## amorphous In-Ga-Zn oxide (In:Ga:Zn = 1:3:6), 42 Zn atoms, defect-free, quenched sample 2
r²SCAN results
remark: such values missed their lab check; a learned potential made the glass
average absolute nuclear quadrupole coupling constant C_Q of ⁶⁷Zn across all sites: 21.7 MHz
magnitude of the ⁶⁷Zn quadrupole coupling constant C_Q averaged over the 28 atoms with 4 O nearest neighbors: 22.2 MHz
magnitude of the ⁶⁷Zn quadrupole coupling constant C_Q averaged over the 12 atoms with 5 O nearest neighbors: 15.4 MHz

## F_Si in MoSi2(112) (tetragonal phase, Si termination, depth 0.5 Å), F relaxes off the site
rev-vdW-DF2 results
remark: metastable, as a structure with a displaced host atom lies lower
vertical position of F above the clean surface's outermost atoms: 0.77 Å
F offset from the lattice site: 1.96 Å
shortest d(F–Si): 1.71 Å
partial charge on F from Bader analysis: -0.85 e
maximal displacement magnitude among host atoms: 0.20 Å

## cubic aluminum antimonide (AlSb) (F-43m), magnesium substituting for aluminum (Mg(Al)), charge -1, no free-carrier scattering, 1e20 defects/cm³
r2SCAN + T-matrix and Boltzmann transport results
remark: this method missed its lab check on dopants that give free carriers; the defect's scattering is probably a little low
phonon thermal conductivity at 300 K with defect-induced force-constant changes but no mass difference: 35.3 W/(m K)

## L12 LaPd3 (Pm-3m), r2SCAN structure
PBEsol + Boltzmann transport with a constant mean free path results
remark: the same calculation in r2SCAN missed its lab check
ordinary RH (295 K, B → 0): 1.20 ×10⁻¹⁰ m³/C